Computed values

Q: What does r2SCAN+rVV10 on rev-vdW-DF2 geometries give for an ordered monolayer of the phosphonic acid C4H11O3P (R-PO(OH)2 → RPO3H* + H*, R = butyl, H* on a surface anion) on bare α-Al2O3(0001) (5.11 molecules per nm², 1 per cell) (remark: not checked against measurements; protons moved, so the layer isn't quite the equation's product; includes a rearrangement of the surface)?
A: The reaction energy per molecule relative to the uncoated surface and gas-phase molecules (negative = favorable) is -3.98 eV.

Task: estimate the r2SCAN with semicore states result for an O atom (bonded to 2 In and 2 Zn at 1.95 to 2.25 Å) in amorphous indium zinc oxide with an atomic In:Zn ratio of 1:3 (quenched, defect-free, sample ID 1) (remark: such values missed their lab check; a learned potential made the glass).
Answer: ¹⁷O quadrupole coupling constant (C_Q) 3.73 MHz